a (22-1)-oriented KSbS2 surface (C2/c) was studied in r²SCAN+rVV10, where its surface energy equals 0.3 J m-2.
a (10-13)-oriented YGeAsO6 surface (P-31c) was studied in DFT (r2SCAN), where its surface energy equals 1.3 J m-2.
In the lab, CaO (Fm-3m) shows a mean surface energy of 1.31 J/m² (298 K, surface enthalpy). a (100)-oriented quicklime surface was studied in DFT (r2SCAN), where its surface energy equals 0.8 J m-2.
a (411)-oriented CdBa4Sb3O12 surface (Im-3m) was studied in DFT-PBEsol, where its surface energy equals 0.9 J m-2.
Within DFT (r2SCAN), the (010) surface of Al2H3F3 (P1) is found to have a surface energy of 0.8 J m-2.
Within r²SCAN+D4, the (0001) surface of CdSb2Se2S2 (R-3m) is found to have a surface energy of 0.1 J m-2.
Within DFT-PBEsol, a (21-30)-oriented Nb4SeS3 surface (P-6m2) is found to have a surface energy of 1.3 J m-2.
a (20-1)-oriented Ag3NOF10 surface (P1) was studied in r²SCAN+rVV10, where its surface energy equals 0.3 J m-2.